r2SCAN meta-GGA run on Ga₃Pd₉Sr in C2/m, monoclinic finished: absorptive part ε2 of the interband dielectric function averaged from 800 to 2500 nm = 36